Compound, Space group, Case, Functional, Result
tetragonal Ti2N (dititanium nitride), P4_2/mnm, "diffusion of interstitial Br, highest TS for [001] diffusion, Br coordination: 6 Ti + 6 N", r²SCAN, "ħω of Br (softer of two modes perpendicular to the path, fixed host) 31 meV; vibrational quantum of Br for the higher of two modes orthogonal to the reaction coordinate (rigid host) 41 meV"
AuAl2, Fm-3m, "Br trapped at a vacancy of Au, Br next to 8 Al", r²SCAN, "ħω_min of the three Br normal modes (frozen host) 9 meV; Br vibrational energy ħω (middle of three modes, frozen host lattice) 9 meV; highest of the three localised-mode energies of bromine (frozen host) 9 meV"